DFT results

We ran r2SCAN meta-GGA on a Zn atom (bonded to 4 O; 3.79 Å from the defect) at an O vacancy holding one H (charge -1; as H on metal; the missing O was bonded to 1 In and 2 Ga; nearest metals Ga at 1.6 Å, In at 1.6 Å, Ga at 2.2 Å, In at 3.1 Å and Ga at 3.6 Å) in amorphous InGaZnO4 (cooled at 3 K/ps) (remark: not checked against measurements; a learned potential made the glass; metals trap two of the electrons, and in HSE06 such forms are almost never as stable as charge +1; without the cell's charged background, about 0.2 eV higher per unit of positive charge; with the core hole its sign may differ) and found that its initial-state zinc 1s core-electron binding energy minus its mean value in the film without defects is -0.25 eV and its Zn 1s BE shift (initial state only, same atom, defective minus pristine) is -0.12 eV.

When a Zn atom (bonded to 4 O; to 5 O without the defect; 3.89 Å from the defect) at an O vacancy holding two H (charge 0; as two H on metals; the missing O was bonded to 1 In and 3 Zn; nearest metals Zn at 1.9 Å, Zn at 2.1 Å, Zn at 2.3 Å, In at 2.6 Å and Zn at 3.1 Å) in amorphous multicomponent oxide with In, Ga and Zn cations in a mole ratio of 1:1:4 is calculated with r2SCAN meta-GGA (remark: not checked against measurements; a learned potential made the glass; with the core hole its sign may differ), the initial-state zinc 1s core-electron binding energy minus its mean value in the film without defects is -0.52 eV and the Zn 1s BE shift (initial state only, same atom, defective minus pristine) is 0.02 eV.

We ran r2SCAN meta-GGA on a Zn atom (bonded to 5 O; 3.66 Å from the defect) at interstitial H (charge -1; as H on metal; nearest metals Zn at 1.6 Å, Zn at 1.7 Å, Zn at 2.2 Å, Zn at 2.8 Å and Zn at 3.2 Å) in amorphous Ga-Zn oxide (Ga:Zn = 1:5) (remark: not checked against measurements; a learned potential made the glass; usually not the lowest form at this charge; includes a lasting rearrangement of the glass; without the cell's charged background, about 0.2 eV higher per unit of positive charge; with the core hole its sign may differ) and found that its initial-state zinc 1s core-electron binding energy minus its mean value in the film without defects is -0.14 eV and its Zn 1s BE shift (initial state only, same atom, defective minus pristine) is -0.01 eV.

When a Zn atom (neighbours O at 1.91, 1.96 and 2.00 Å; H at 1.70 Å; nearest metal Zn at 2.84 Å; 1.7 Å from the defect) at an O vacancy holding two H (charge +2; as one H on metal and a hydroxyl; the missing O was bonded to 1 In and 3 Zn; nearest metals Zn at 1.9 Å, Zn at 2.2 Å, In at 2.3 Å, Zn at 2.8 Å and Zn at 3.1 Å) in amorphous indium-zinc oxide (1:5 In:Zn) is calculated with r2SCAN meta-GGA (remark: not checked against measurements; a learned potential made the glass; without the cell's charged background, about 0.2 eV higher per unit of positive charge; with the core hole its sign may differ), the initial-state zinc 1s core-electron binding energy minus its mean value in the film without defects is 0.73 eV and the Zn 1s BE shift (initial state only, same atom, defective minus pristine) is 0.69 eV.

We ran r2SCAN meta-GGA on a Zn atom (bonded to 4 O; 3.43 Å from the defect) at interstitial H (charge -1; as H on metal; nearest metals Zn at 1.7 Å, In at 1.9 Å, Zn at 2.7 Å, Ga at 2.9 Å and Zn at 3.4 Å) in amorphous multicomponent oxide with In, Ga and Zn cations in a mole ratio of 1:1:2 (remark: not checked against measurements; a learned potential made the glass; usually not the lowest form at this charge; includes a lasting rearrangement of the glass; without the cell's charged background, about 0.2 eV higher per unit of positive charge; with the core hole its sign may differ) and found that its initial-state zinc 1s core-electron binding energy minus its mean value in the film without defects is -0.28 eV and its Zn 1s BE shift (initial state only, same atom, defective minus pristine) is 0.02 eV.

We ran r2SCAN meta-GGA on a Zn atom (bonded to 4 O; 3.85 Å from the defect) at an O vacancy holding two H (charge 0; as two H on metals; the missing O was bonded to 1 In, 1 Ga and 1 Zn; nearest metals Ga at 2.2 Å, Zn at 2.2 Å, In at 2.3 Å, Zn at 3.3 Å and Zn at 3.5 Å) in amorphous In-Ga-Zn oxide (In:Ga:Zn = 1:3:6) (remark: not checked against measurements; a learned potential made the glass; with the core hole its sign may differ) and found that its initial-state zinc 1s core-electron binding energy minus its mean value in the film without defects is -0.08 eV and its Zn 1s BE shift (initial state only, same atom, defective minus pristine) is -0.11 eV.

When a Zn atom (bonded to 4 O; 3.62 Å from the defect) at an O vacancy holding two H (charge 0; as two H on metals; the missing O was bonded to 3 In and 1 Zn; nearest metals In at 2.1 Å, Zn at 2.1 Å, In at 2.2 Å, In at 2.6 Å and Zn at 2.9 Å) in amorphous indium-zinc oxide (1:3 In:Zn) is calculated with r2SCAN meta-GGA (remark: not checked against measurements; a learned potential made the glass; with the core hole its sign may differ), the initial-state zinc 1s core-electron binding energy minus its mean value in the film without defects is 0.13 eV and the Zn 1s BE shift (initial state only, same atom, defective minus pristine) is -0.08 eV.

We ran r2SCAN meta-GGA on a Zn atom (bonded to 4 O; 3.07 Å from the defect) at interstitial H (charge -1; as H on metal; nearest metals Zn at 1.7 Å, In at 1.8 Å, In at 3.1 Å, Zn at 3.1 Å and In at 3.3 Å) in amorphous indium-zinc oxide (1:1 In:Zn) (remark: not checked against measurements; a learned potential made the glass; usually not the lowest form at this charge; includes a lasting rearrangement of the glass; without the cell's charged background, about 0.2 eV higher per unit of positive charge; with the core hole its sign may differ) and found that its initial-state zinc 1s core-electron binding energy minus its mean value in the film without defects is -0.12 eV and its Zn 1s BE shift (initial state only, same atom, defective minus pristine) is 0.04 eV.